Simulation summary

* CrWMoC2 in R3m, on the lattice of TiWMoC2: GGA-PBE orientationally averaged ρλ figure of merit 10.69 10⁻¹⁶ Ω m², (ρλ)_ab 8.355 10⁻¹⁶ Ω m², ρλ along the c-axis 24.24 10⁻¹⁶ Ω m²